Simulation summary

| Formula | Case | Theory | Remark | Smallest O-Al spacing around the O solute [Å] | Bader charge of the oxygen solute [e] | O solute Voronoi volume [Å³] |
|---|---|---|---|---|---|---|
| interstitial O at the coincidence interface of Al-terminated θ-CuAl2(001) with N-terminated WC-type TaN(0001) | most stable site, one solute atom per 1.08 nm², matched at 3:15 surface cells, rotated by 15°, TaN strained by 0.1% and -3.7% | r²SCAN | an idealized interface, with no sites tried inside the TaN | 1.86 | -1.83 | 10.3 |